PET-OMAD-S (machine-learned potential) predicts that Cu4 Ir1 Mo1 (F-43m) has a formation energy of 0.09 eV atom⁻¹.